DFT results

According to r²SCAN, an O atom (of a hydroxyl; neighbours Ga at 1.86 Å (which has 4 O); H at 0.974 Å; 0.97 Å from the defect) at interstitial H (charge -1; as a hydroxyl; nearest metals Ga at 2.2 Å, Ga at 2.3 Å, Ga at 2.6 Å, Zn at 2.7 Å and Ga at 2.8 Å) in non-crystalline InGaZnO₄ formed by cooling at 270 kelvin per picosecond (remark: such values missed their lab check; a learned potential made the glass; metals trap two of the electrons, and in HSE06 such forms are almost never as stable as charge +1; includes a lasting rearrangement of the glass; the sign means little, as η is near 1) has a ¹⁷O quadrupolar coupling constant C_Q of -6.19 MHz and a η_Q of 0.92.